the gas-phase dissociation AlMe(CF3) → Al(CF3) + CH3
functional: B2GP-PLYP-D3(BJ)//ωB97X-D3(BJ)
remark: not checked against measurements
BDE(0 K): 1.81 eV

gas-phase dissociation 4-MeOC6H4NH2 → C7H8NO (SMILES COc1ccc([NH])cc1) + H, parent molecule: 4-methoxyaniline
functional: ωB97M-V//ωB97X-D3(BJ)
remark: not checked against measurements
BDE(0 K): 3.73 eV

the gas-phase dissociation CH3CF2CH3 → CH3CF2CH2 + H, parent molecule: 2,2-difluoropropane
functional: ωB97M-V//ωB97X-D3(BJ)
remark: not checked against measurements
BDE(0 K): 4.44 eV

the gas-phase dissociation Rh(CO)3 → Rh(CO)2 + CO
functional: PBE0-D3(BJ)//ωB97X-D3(BJ)
remark: not checked against measurements
BDE(0 K): 1.46 eV

gas-phase dissociation AlMe(OAc) → Al(OAc) + CH3
functional: ωB97M-V//ωB97X-D3(BJ)
remark: not checked against measurements
BDE(0 K): 1.71 eV

gas-phase dissociation GaMe(OH2) → GaMe + H2O
functional: PBE0-D3(BJ)//ωB97X-D3(BJ)
remark: not checked against measurements
BDE(0 K): 0.20 eV

splitting of a free AsHF₂ molecule into neutral AsF₂ and H fragments
functional: PBE0-D3(BJ)//ωB97X-D3(BJ)
remark: not checked against measurements
BDE(0 K): 2.74 eV

splitting of a free CrOBr molecule into neutral CrBr and O fragments
functional: r2SCAN-D4//ωB97X-D3(BJ)
remark: not checked against measurements
BDE(0 K): 5.19 eV